Task: estimate the DFT (PBEsol) result for a neutral Sb vacancy (site 3 of 4) in InGa5As2Sb4 in P1 (24-atom cell, from the pure elements) (remark: doubtful: it includes the strain energy of another functional's geometry).
Answer: defect formation energy 2.28 eV

Q: What does PET-OMat-S+D3(BJ) (machine-learned potential) give for the neutral N vacancy (V_N) in spinel hafnium(IV) nitride (N-rich environment, 28 atoms per supercell)?
A: The defect formation energy is 4.25 eV.

Q: What does r2SCAN meta-GGA give for the neutral Hg vacancy (V_Hg) (next to 4 Te) in Hg3STe2 in P3m1 (24-atom cell, μi = μi(pure element)) (remark: doubtful)?
A: The defect formation energy is 1.31 eV.

Task: estimate the DFT (PBEsol) result for the neutral Pt vacancy (V_Pt) in PtNiCuAl3 in P4mm (24-atom cell, μi = μi(pure element)).
Answer: defect formation energy 1.50 eV

Task: estimate the PET-MAD-S 1.6+D3(BJ) (machine-learned potential) result for the neutral Te vacancy (V_Te) in ordered HgSe0.5Te0.5 in R3m (28-atom cell, μi = μi(pure element)).
Answer: defect formation energy 1.37 eV

Q: What does PET-OMat-S+D3(BJ) (machine-learned potential) give for a neutral Al vacancy in In3AlP3Sb in Amm2 (32-atom cell, from the pure elements)?
A: The defect formation energy is 2.92 eV.

Task: estimate the DFT (PBEsol) result for a neutral In vacancy (site 1 of 3) in InGaN2 in P3m1 (36-atom cell, from the pure elements).
Answer: defect formation energy 6.24 eV

Task: estimate the r2SCAN+SOC result for the neutral Hf vacancy (V_Hf) (next to 3 C and 3 N) in ordered Hf1.5Ti1.5CN2 in Cm (36-atom cell, μi = μi(pure element)) (remark: doubtful: it includes the strain energy of another functional's geometry).
Answer: defect formation energy 4.64 eV

Task: estimate the MACE-MPA-0+D3(BJ) (machine-learned potential) result for the neutral Bi vacancy (V_Bi) (site 2 of 3) in tsumoite (bismuth monotelluride) (Bi-rich environment, 36 atoms per supercell).
Answer: defect formation energy 1.40 eV

Q: What does DFT-LDA give for the neutral O vacancy (V_O) (3-fold site) in LiBO2 (lithium metaborate) in P21/c (32-atom cell, μi = μi(pure element)) (remark: doubtful: it includes the strain energy of another functional's geometry)?
A: The defect formation energy is 6.58 eV.

Task: estimate the PBEsol+D3(BJ) result for the neutral P vacancy (V_P) (site 2 of 4) in Al7P4As3 in R3m (42-atom cell, μi = μi(pure element)) (remark: doubtful: it includes the strain energy of another functional's geometry).
Answer: defect formation energy 4.31 eV

Task: estimate the DFT (PBE) result for the neutral H vacancy (V_H) in delta-titanium hydride (H-rich environment, 48 atoms per supercell) (remark: doubtful: it includes the strain energy of another functional's geometry).
Answer: defect formation energy 0.73 eV

Q: What does SevenNet-l3i5 (machine-learned potential) give for neutral antisite Zn on the Ag sublattice (Zn_Ag) (next to 10 Ag and 2 Zn) in ZnAg3 in Cmmm (Zn-rich environment, 32 atoms per supercell)?
A: The defect formation energy is -0.18 eV.

Task: estimate the DFT-LDA result for a neutral S vacancy in Zr2CS MAX phase in P63/mmc (32-atom cell, from the pure elements) (remark: doubtful: it includes the strain energy of another functional's geometry).
Answer: defect formation energy 4.77 eV

Q: What does DFT (PBE) give for the neutral Ta vacancy (V_Ta) in ordered Ta0.5Nb0.5N in P-3m1 (biaxially strained by +1.2% in the (0001) plane, supercell of 32 atoms, pure-element chemical potentials)?
A: The defect formation energy is 1.24 eV.

Q: What does DFT-LDA give for the neutral Al vacancy (V_Al) (site 6 of 6) in Al6Se5S in Cm (36-atom cell, μi = μi(pure element)) (remark: doubtful: it includes the strain energy of another functional's geometry)?
A: The defect formation energy is 2.57 eV.

Q: What does PET-OMat-S+D3(BJ) (machine-learned potential) give for a neutral Se-on-S antisite (site 4 of 6) in W5S6Se4 in Cm (30-atom cell, from the pure elements)?
A: The defect formation energy is 0.61 eV.

Task: estimate the r2SCAN meta-GGA result for the neutral P vacancy (V_P) (next to 6 Y) in Y3InP4 in Pm-3m (32-atom cell, μi = μi(pure element)).
Answer: defect formation energy 3.37 eV

Task: estimate the DFT-LDA result for neutral antisite Ge on the Sn sublattice (Ge_Sn) in ordered Si0.5Ge0.25Sn0.25 in P-4m2 (32-atom cell, μi = μi(pure element)).
Answer: defect formation energy -0.27 eV

Q: What does PET-OMat-S (machine-learned potential) give for the neutral Ga vacancy (V_Ga) (site 3 of 3) in In2Ga3AlP6 in P3m1 (36-atom cell, μi = μi(pure element))?
A: The defect formation energy is 4.19 eV.

Task: estimate the SCAN result for the neutral Ta vacancy (V_Ta) in ZrTaN2 in P-6m2 (36-atom cell, μi = μi(pure element)) (remark: doubtful: it includes the strain energy of another functional's geometry).
Answer: defect formation energy 2.62 eV

Task: estimate the DFT (PBEsol) result for the neutral Re vacancy (V_Re) in Re2MoO9 in Cmmm (24-atom cell, μi = μi(pure element)) (remark: doubtful).
Answer: defect formation energy 11.41 eV

Task: estimate the DFT (PBEsol) result for neutral antisite C on the Al sublattice (C_Al) in T2-MgAl2C2 in P-3m1 (30-atom cell, μi = μi(pure element)).
Answer: defect formation energy 4.10 eV

Q: What does MACE-MPA-0+D3(BJ) (machine-learned potential) give for the neutral O vacancy (V_O) in Hg2SiO4 in Fddd (28-atom cell, μi = μi(pure element))?
A: The defect formation energy is 3.45 eV.